Simulation summary

Formula, Space group, System, Theory, Remark, Result
CCHCHCC on Ir(211), -, -, rev-vdW-DF2, -, "shortest C-Ir distance (adsorbate C, surface Ir) 2.01 Å; intramolecular C–C bond length of the adsorbed species 1.45 Å; C-H bond length of the adsorbed species 1.09 Å"
beta-Ga2O3, C2/m, "C on O's site, in its lowest form at each charge", r²SCAN, not checked against measurements, "algebraically smallest eigenvalue of Pij, the elastic dipole tensor, in the 0 charge state (positive if the crystal expands) -4.9 eV; intermediate principal elastic dipole component, charge 0 (sign convention: positive = expansive) 10.0 eV; elastic dipole tensor, max. principal value (q = 0, > 0 for expansion) 11.2 eV"
"amorphous Si2N2O with 1.7 NH2, 3.4 OH and 3.4 NH per nm²", -, "reaction NH2* + aniline → NHPh* + NH3 (surface group's replacement), 1.18 nm² cell", HSE06-D3(BJ)//r2SCAN+rVV10, not checked against measurements; one patch of a glass that a learned potential made, energy change on reactant adsorption (adsorbed minus separated) -0.92 eV; overall reaction energy at the most favourable site found (isolated reactants → isolated products) -0.38 eV
"4H-SiC(0001), with one H on each top Si atom, after adsorbing 2.0 HCl per nm²", -, "reaction HCl(g) → HCl(surface, split or whole), 0.98 nm² surface cell", HSE06//r2SCAN+rVV10, "r2SCAN+rVV10 missed its lab check on metals; a rebuilt layer, which a real surface needn't reach; on the hexagonally stacked one of this polytype's two terraces", "coverage-averaged reaction energy, 0 → this coverage -0.35 eV; coverage-averaged reaction energy, 1.0 nm⁻² → this coverage -1.36 eV"